Simulation summary

Crystal & Space group & System & Method & Remark & Result \\
\hline
step 1,3-cyclohexadiene* → cyclo[CH2CHCHCHCHCH]* + H* on Ir(111) bearing a precoverage of 6.8 Cl atoms per nm² & - & 1.03 nm² cell, chd: 1,3-cyclohexadiene & RPBE//rev-vdW-DF2 & the barrier may be too high, as the path starts above the reactants' lowest state; the layer rearranges into a higher form than its reference, and a lower one may exist; any barrier to entering the layer is left out & energy of the activated complex relative to the reactant in the gas phase 1.80 eV \\
hydroxylated α-Al2O3(0001), with 15.3 bridging OH per nm² & - & band of the wag of CH2 bonded to two C (mixed with the bend of CH bonded to two C and Ru; C-C stretch of CH bonded to two C and Ru; one mode per cell) at the reacting site after the step O-H* + Ru(EtCp)2 → O-Ru(EtCp)* + EtCpH, 1.4 nm² cell & DFT-PBEsol & not checked against measurements; the product may have lower forms & surface-normal component of the infrared intensity per cell 4.3 km/mol \\
SiO2(101) (α-cristobalite, 4.9 single silanols/nm²) & - & band of the Si-O stretch of O bonded to Hf and Si (mixed with the Hf-O stretch of O bonded to Hf and Si; one mode per cell) at the reacting site before the step Hf-O-H* + InMe3 → Hf-O-InMe2* + CH4 (earlier: HfCl4 binds at O-H and loses Cl as HCl, then H2O replaces the grafted group's Cl with OH, releasing HCl (three times)), cell area 1.6 nm² & rev-vdW-DF2 & not checked against measurements & surface-normal component of the infrared intensity per cell 360 km/mol \\
2H-WSe2 & - & v_Se–Cl_Se complex, 2H polytype, at the measured lattice, charge 0, C1 symmetry, atom: the defect's Cl, with 3 W as neighbours & DFT-r2SCAN & - & largest eigenvalue of the on-site force-constant matrix (all other atoms held fixed) 10.7 eV/Å²; intermediate principal value of the onsite force-constant tensor Φii (all other atoms clamped) 10.0 eV/Å²; smallest eigenvalue of the on-site force-constant matrix with all other atoms held fixed 9.98 eV/Å² \\
free-standing (010) slab of antipolar orthorhombic (Pbca) Hf0.5Zr0.5O2 with 6 cation layers & - & top and bottom each with 2 NH instead of O per 51 Å² cell, alternating atomic layers of Hf and Zr, (hkl) in the 10.0 × 5.2 × 5.1 Å setting & r²SCAN+rVV10 & not checked against measurements; sensitive to the arrangement of H & relative change in interlayer spacing from the bulk value for cation layers 1 and 2 (layer 1 at the face with the higher vacuum level) -6.2 %; relative change in interlayer spacing from the bulk value for cation layers 2 and 3 (layer 1 at the face with the higher vacuum level) 0.5 %; relative change in interlayer spacing from the bulk value for cation layers 3 and 4 (layer 1 at the face with the higher vacuum level) 0.1 %; relative change in interlayer spacing from the bulk value for cation layers 4 and 5 (layer 1 at the face with the higher vacuum level) 0.6 %; relative change in interlayer spacing from the bulk value for cation layers 5 and 6 (layer 1 at the face with the higher vacuum level) -6.5 % \\
amorphous SiO2 on β-Ga2O3(-201) & - & O atom (bonded to 1 Si at 1.59 Å and 1 Ga at 1.81 Å with an angle of 137°; 3.1 Å from the defect's centre; 1.1 Å into the amorphous SiO2 from the interface) at interstitial H (charge -1; 1.1 Å into the β-Ga2O3 from the interface) in a stack & HSE06 ΔSCF & atoms' shifts narrowly missed their lab check; one small model of the interface; includes a wider rearrangement of the stack; a lower structure may be missing; includes this model's interface dipole & total O 1s core-level shift referenced to the mean line of defect-free β-Ga2O3 -0.61 eV \\
Ni(C2H5)Cl(a) → Ni(C2H4)Cl(a) + H(a) on the Al-terminated (100) face of NiAl & - & - & harmonic transition-state theory on RPBE//rev-vdW-DF2 & the barrier may be too low, as DFT didn't follow the whole path & log10(k1/s⁻¹), forward step, T = 200 °C 9.3; log10(k1/s⁻¹), forward step, T = 300 °C 9.9; log10(k1/s⁻¹), forward step, T = 400 °C 10.4; log10 of the reverse rate coefficient in s⁻¹ per surface site at 300 °C, for unit coverages of the reacting species 7.2 \\
protonolysis reaction SiH2I2(g) + CH3C(O)OH(g) → SiH2IOC(CH3)(O)(g) + HI(g) & - & - & transition-state theory with Eckart tunneling on r²SCAN-D4//ωB97X-D3(BJ) & the same calculation in ωB97M-V missed its lab check on rates & base-10 logarithm of the limiting high-pressure rate constant k∞ in cm³ molecule⁻¹ s⁻¹ at 100 °C -20.8; base-10 logarithm of the limiting high-pressure rate constant k∞ in cm³ molecule⁻¹ s⁻¹ at 200 °C -19.6; base-10 logarithm of the limiting high-pressure rate constant k∞ in cm³ molecule⁻¹ s⁻¹ at 300 °C -18.8; base-10 logarithm of the limiting high-pressure rate constant k∞ in cm³ molecule⁻¹ s⁻¹ at 400 °C -18.2 \\
clean Si(111) 2×2 adatom reconstruction & - & band of the rock of AsH2 bonded to Si (one mode per cell) at the reacting site after the step AsH3(g) → AsH2* + H* (at an adatom and the nearest rest atom (bare Si and bare Si)), cell area 1.5 nm² & rev-vdW-DF2 & the product may have lower forms & vibrational frequency in the harmonic approximation 577 cm^-1 \\
vacant O site near the interface of orthorhombic-phase HfO2(100) on amorphous Al2O3 & - & 0.1 Å into the orthorhombic HfO2 from interface 2, at a site bonded to 1 Al + 2 Hf, Fermi level at the VBM of orthorhombic HfO2, against O2 molecules & HISS & one site in one model; not checked against measurements & E_f (q = +2) -3.14 eV; E_f (q = +1) 2.19 eV; E_f (q = 0) 6.86 eV; E_f (q = -1) 13.16 eV \\
hexagonal GaN & - & Fe_Ga–F_N complex, charge-state-specific ground-state geometry & DD-r²SCAN & not checked against measurements & relaxation volume ΔV_rel of the +1 charge state, Fermi energy at the valence band edge 7.5 Å³; relaxation volume ΔV_rel of the +1 charge state, Fermi energy at the conduction band edge 13.6 Å³; formation energy shift per percent of tensile biaxial (001) strain, q = +1, at EF = EV -191 meV/%; strain derivative of the defect formation energy for uniaxial stress along [100] (tensile strain positive), charge state +1, EF at the VBM, minimum over defect orientations -68 meV/%; formation energy change per unit tensile strain under [100] uniaxial stress, highest value over orientations, q = +1, EF at the valence band maximum -57 meV/% \\
Zn dopant at the fcc-Cu Σ19[1-10](331) STGB & - & on the most open Cu site of the GB, 1 solute/1.11 nm² & DFT-r2SCAN & this method missed its lab check & segregation energy relative to a substitutional site in bulk Cu (negative = favorable segregation) -0.07 eV \\
hydroxylated monoclinic HfO2(-111), with 2.3 terminal OH and 2.3 bridging OH per nm² & - & band of the torsion of OH bonded to Hf (mixed with the Hf-O stretch of OH bonded to Hf; one mode per cell) at the reacting site before the step O-H* + AlMe3 → O-AlMe2* + CH4, 1.3 nm² cell & r²SCAN+rVV10 & not checked against measurements & surface-normal component of the infrared intensity per cell 61 km/mol \\
solid Fe(C16H23Si)2 (C16H23Si has SMILES CC(C)(C)c1c[c-]([Si](C)(C)C)c2ccccc12) & - & ordered model of a disordered molecular solid, P21/c symmetry, primitive-cell Z = 4 & rev-vdW-DF2 & this method missed its lab check on differences between like compounds; this functional's sublimation energies depend on the pseudopotentials & electronic energy change on sublimation (no vibrational terms) 155.7 kJ/mol; ΔH_sub(298 K) estimated as ΔE_static − 2RT 150.8 kJ/mol; cohesive energy of the crystal relative to unrelaxed molecules 164.3 kJ/mol; single-molecule energy change on optimisation in vacuo from the solid-state geometry -8.6 kJ/mol \\
Al7BN8 & Cm, No. 8 & Ar_i, chemically ordered alloy & DD-RSH-CAM & - & closest argon–aluminum distance, charge state +4 2.39 Å; closest argon–boron distance, charge state 0 1.88 Å; closest argon–boron distance, charge state -1 1.98 Å; closest argon–boron distance, charge state -2 2.02 Å \\
transition state in the aqueous oxidation of the Ge-H bond of GeH3-H by H2O2 with F⁻ & - & 3 further explicit waters, etchant at 1 mol/L, its parts already together, one-step oxidation; at this point: Ge-O forms, H-O forms, Ge-H breaks, O-O breaks and H transfer & B3LYP-D4/C-PCM & - & distance between the central Ge and the leaving H 1.594 Å; imaginary frequency magnitude 708 cm^-1; Ge-O distance (forming bond) 2.838 Å; angle between the incoming and leaving groups at the reaction center 21 degrees \\
MoI4(a) → MoI3(a) + I(a) on the Si-terminated (110) face of Mo5Si3 & - & - & rev-vdW-DF2 & this method missed its lab check; it probably has a faster way to split; only an estimate, as no saddle converged & activation energy from the adsorbed reactant 0.34 eV; energy of the activated complex relative to the reactant in the gas phase -3.35 eV \\
single Ir adatom at a triangular-microfacet step edge (B step) on the (111) face of Ag & - & - & transition-state theory on PBEsol with r²SCAN+rVV10's prefactor & the same calculation in r2SCAN+rVV10 missed its lab check on barriers; the adatom is metastable, as it's lower once it enters or rearranges the surface; functionals disagree on its spin & edge-diffusion jump rate per path along the base of the step at 25 °C 240 s⁻¹; edge-diffusion jump rate per path along the base of the step at 100 °C 23000 s⁻¹; edge-diffusion jump rate per path along the base of the step at 250 °C 4.3e+06 s⁻¹; edge-diffusion jump rate per path along the base of the step at 400 °C 7.8e+07 s⁻¹ \\
prereaction complex for gas-phase formation of Ti(NH2)2I2 and HI from Ti(NH2)I3 and NH3 by protonolysis & - & calculated as a singlet & ωB97X-D3(BJ) & - & length of the Ti–I bond that is cleaved in the reaction 2.59 Å; MBO(Ti–I) for the bond broken during the reaction 1.10; length of the H–N bond that is cleaved in the reaction 1.02 Å; MBO(H–N) for the bond broken during the reaction 0.96; Ti-N bond distance (bond that forms during the reaction) 2.30 Å; Mayer bond order of the Ti–N bond formed in the reaction 0.40 \\
indium zinc oxide (amorphous, 5 In per 1 Zn) & - & O atom (bonded to 4 In at 2.04 to 2.33 Å), quenched sample no. 7, free of defects & LAK on r²SCAN geometries & such values missed their lab check; a learned potential made the glass & C_Q(¹⁷O) 2.65 MHz \\
the reaction Al(N(CH3)2)(iPr-amd)* → Al(N(CH3)2)* + iPr-amd* on Al-terminated Ni2Al3(10-11) & - & iPr-amd: N,N'-diisopropylacetamidinate & rev-vdW-DF2 & a much lower path may exist; DFT didn't follow the whole path & aluminum-nitrogen distance in the activated complex (bond being broken) 2.30 Å; ν‡ (magnitude of the imaginary frequency, fixed slab) 73 cm^-1; net charge on the adsorbate at the saddle point (Bader partitioning) -1.53 e; zero-point vibrational energy correction to the forward reaction barrier 0.03 eV \\
H2PO4⁻ pathway for Si–O cleavage of the SiO_xN_y model cluster Si(NH2)2(OH)-OSiH3 in water & - & associative attack at 1 molar etchant, with 3 more water molecules included explicitly & ωB97M-V/C-PCM//B3LYP-D4 & this method missed its lab check; the change with temperature is unreliable; probably overstates the barrier, as another protonated group would leave first & log10 of the Eyring rate constant per bond (s⁻¹) at 80 °C and 1 M etchant 3.5; log10 of the Eyring rate constant per bond (s⁻¹) at 160 °C and 1 M etchant 4.6 \\
gaseous ZrCl3(OiPr) & - & name: trichloro(isopropoxo)zirconium & binary-encounter-Bethe (BEB) theory on G0W0 levels//ωB97X-D3(BJ) & not checked against measurements & electron-impact total ionization cross section (TICS) at 12 eV 0.153 Å²; electron-impact total ionization cross section (TICS) at 15 eV 2.95 Å²; electron-impact total ionization cross section (TICS) at 20 eV 8.69 Å²; electron-impact total ionization cross section (TICS) at 30 eV 16.6 Å²; electron-impact total ionization cross section (TICS) at 50 eV 23.0 Å²; electron-impact total ionization cross section (TICS) at 70 eV 24.3 Å² \\
indium zinc oxide (amorphous, 1 In per 5 Zn) & - & Zn atom (bonded to 4 O at 1.91 to 2.04 Å) (the higher in coupling of 2 such), quenched sample no. 4, free of defects & LAK on r²SCAN geometries & such values missed their lab check; a learned potential made the glass & ⁶⁷Zn quadrupolar coupling constant C_Q 23.9 MHz \\
surface reaction CH2OH_ads → CH2_ads + OH_ads over Rh(100) & - & - & RPBE//rev-vdW-DF2 & - & activation energy from the adsorbed reactant 0.82 eV \\
SiI2(ads) on the mixed Mo–Si termination of tetragonal MoSi2(110) & - & - & optB88-vdW//rev-vdW-DF2 & the same calculation in rev-vdW-DF2 missed its lab check; some starts fell apart, so it may be short-lived & adsorption energy, with more negative values meaning stronger binding -3.28 eV; formation energy referenced to gas-phase HI, SiH4 and H2 -3.41 eV \\
tetragonal GeO2 & - & vanadium replacing Ge, charge-state-specific ground-state geometry & DFT-HSE06 & not checked against measurements & lowest principal value of the force dipole tensor at defect charge q = +1, Fermi level at the top of the valence band (positive when it dilates the crystal) -1.6 eV; middle eigenvalue of the elastic dipole tensor, charge state +1, EF at the valence band maximum (positive for lattice expansion) 0.3 eV; maximum eigenvalue of the elastic dipole tensor Pij for q = +1 and EF = E_VBM (positive = expansive) 6.4 eV \\
RuCp2 adsorbed on bare diamond(100), with symmetric dimers (2×1) & - & coverage 0.99 per nm², reacted: split into RuC10H8 (on C) and 2 × H (on C), 2 C-H bonds opened & RPBE-D3//r²SCAN+rVV10 & the same calculation in r2SCAN+rVV10 missed its lab check; other products may be lower & ΔE_ads, reactive, from the gas phase (exothermic < 0) -6.16 eV \\
wurtzite Al0.67Sc0.33N(0001) film sandwiched between two Pt(111) electrodes under short-circuit boundary conditions & - & 8 cation planes thick, ordered alloy with zigzag chains of the rarer cation, fcc Pt strained to fit the film, abrupt single-domain model, polarized from bottom to top, with one N vacancy in the layer of cation plane 5 from the bottom, one per 55 Å², neutral cell, planes counted from the interface that the polarization points away from & r²SCAN+rVV10 & not checked against measurements & band shift due to the defect at cation plane 7, relative to EF -0.36 eV; band shift due to the defect at cation plane 8, relative to EF -0.16 eV \\
nickel silicide (Ni3Si) & Pm-3m, No. 221 & Sc_Ni, chemical-potential range limited by precipitation of the pure elements or by vacancies forming spontaneously, without other compounds as competing phases & PBEsol on r²SCAN geometries & not checked against measurements & defect formation energy of dissolved Sc, Ni-rich chemical potentials, bulk Sc reference 0.49 eV; defect formation energy of dissolved Sc, Si-rich chemical potentials, bulk Sc reference -0.22 eV \\
Au & Fm-3m & Sn on Au's site at the coherent twin boundary on (111) & r²SCAN (VASP) & - & relaxation volume at a bulk-like site far from the fault plane 5.1 Å³ \\
Co(CH2CHCH2)(CO)3 adsorbed on Si-terminated CoSi2(111) precovered with 8.1 Cl per nm² & - & 1.49 nm² cell & rev-vdW-DF2 & the surface itself rearranges & largest Co-C bond length inside the adsorbate 2.11 Å; intra-adsorbate C–C bond length 1.41 Å; length of the C–O bond in the adsorbed state 1.15 Å \\